HfZrTi2O8 in Pm by GGA-PBEsol -> mean distance from Zr to its 5 nearest neighbours 2.032 Å, mean distance from Hf to its 5 nearest neighbours 2.012 Å
HfZrSn2O8 in Pmm2 by r²SCAN -> mean distance from Zr to its 5 nearest neighbours 2.037 Å
ordered Zr0.5Ti0.5O2 in P2_1/m by GGA-PBEsol -> mean distance from Zr to its 5 nearest neighbours 2.033 Å